SevenNet-l3i5 (machine-learned potential) predicts that MgLa₂ (C2/c, No. 15) (remark: doubtful: it relaxed to a cell whose proportions differ from the given one's by over 8%) has a formation energy of -0.04 eV/atom.